(0 0 1)-oriented Ba2Al6O11 surface (Pnnm), top layer 2 O (out of AlO4), then 2 Al, from the bulk band edges / HSE06 / CBM depth below vacuum 1.24 eV
(1 0 0)-oriented SrCaMgSbP surface (Cmc2_1), top layer SrCaMgSbP, then SrCaMgSbP, from the bulk band edges / r2SCAN+rVV10 / CBM depth below vacuum 2.64 eV
(11-20)-oriented SmCuO2 surface (R-3m), top layer SmCuO2, then SmCuO2, from the bulk band edges / HSE06 (remark: 4f levels left out) / CBM depth below vacuum 1.02 eV
(11-20)-oriented Sr6CaZr(BO3)6 surface (R-3), top layer O, then a half layer of Sr and Sr, from the bulk band edges / HSE06 / CBM depth below vacuum -0.84 eV
57R-SiC (R3m), (01-12) surface, ending in SiC (out of Si4C4) over half a plane of Si4C4, half a plane of Si4C4, Si2C2 (out of Si3C3), Si4C3 (out of Si4C4) and Si4C4, from the bulk band edges / HSE06 / CBM depth below vacuum 3.55 eV; vs experimental value: SiC (4H, P63mc): electron affinity 3.1 eV
Ba4AgAuO6 (Cmcm), (110) surface, ending in Ag over O and 2 Ba, from the bulk band edges / r2SCAN / CBM depth below vacuum 1.33 eV
(1 1 0)-oriented V2SiO4 surface (Fd-3m), top layer a half layer of V, then O, from the bulk band edges / HSE06 / CBM depth below vacuum 1.71 eV
(1 3 0)-oriented Ba3Sb4 surface (Fdd2), top layer Sb, then Sb and 3 Ba, from the bulk band edges / r2SCAN+rVV10 / CBM depth below vacuum 3.30 eV
(1 1 0)-oriented thortveitite-type zinc pyrovanadate surface, top layer O, then O and Zn, from the bulk band edges / r2SCAN / CBM depth below vacuum 5.12 eV
(1 1 0)-oriented silver(I) phosphate surface (I-42m), top layer a half layer of Ag, then O, from the bulk band edges / r2SCAN / CBM depth below vacuum 5.94 eV
SrLaCrO4 (I4mm), (100) surface, ending in SrLaCrO4 over SrLaCrO4, from the bulk band edges / HSE06 / CBM depth below vacuum 0.58 eV
(2 0 1)-oriented TeSe2 surface (C2), top layer a half layer of Te, then Se, from the bulk band edges / HSE06 / CBM depth below vacuum 4.11 eV
Cu2CdSnSeS3 (Cm), (20-1) surface, ending in CdSnS2 over Cu2SeS, from the bulk band edges / HSE06 / CBM depth below vacuum 4.47 eV
(1 0 -1)-oriented alpha-gadolinium metaborate surface, top layer 2 O, then B, from the bulk band edges / HSE06 / CBM depth below vacuum 0.59 eV
(10-12)-oriented SrCd2Sb2 surface (P-3m1), top layer Sb, then Cd, from the bulk band edges / HSE06 / CBM depth below vacuum 3.76 eV
(2 1 1)-oriented Er2Mn2O7 surface (Fd-3m), top layer a half layer of ErMn, then 2 O, from the bulk band edges / r2SCAN+U (remark: 4f levels left out) / CBM depth below vacuum 4.44 eV